DFT results

[DFT-r2SCAN] W2C (P-31m), interstitial Mg: Bader charge on Mg = 1.56 e, magnetic moment on the Mg atom = 0 Bohr magnetons, defect relaxation volume = 12.7 Å3, closest Mg-C contact = 2.25 Å, closest Mg-W contact = 2.39 Å
[DFT-HSE06] α-quartz SiO2 (P3_221), N-Na pair (N(O)–Na(i)), charge -1, spin 1/2, about C1 symmetry, nucleus: O with 2 Si at 1.63 Å, 4.08 Å from the atom with the most spin (remark: this charge is never the stable one): local p-channel spin population (PAW-sphere projection) = 0.003 electrons